| Formula | Symmetry | Theory | Result |
|---|---|---|---|
| FeB₂O₄ | I4̄ | r2SCAN+U | ΔE_f -2.3 eV/atom |
| Ti₂CuSb₃ | P4̄m2 | DFT (r2SCAN) | shear modulus μ 54 GPa; Young's modulus 137 GPa |